DFT results

1. 180° domain boundary on (31-40) in wurtzite SiC, an IDB* with a kink every 3½ cells, whose step moves those kinks, at -2% biaxial strain across the polar axis: r2SCAN+rVV10 (remark: not checked against measurements; small changes of the gap are unreliable) calculated energy gap (of a single domain, on the supercell's k-mesh) 2.4 eV, calculated energy gap (with the walls, on the supercell's k-mesh) 2.6 eV, valence-band offset relative to a single domain -0.03 eV, CBM relative to the single-domain CBM 0.09 eV
2. Ruddlesden-Popper-type Sr4Ti3O10, (001) film at 0% biaxial strain, space group Cmce: DD-PBE0 on r2SCAN+rVV10 geometries (remark: not checked against measurements; its symmetry isn't settled) calculated energy gap 3.5 eV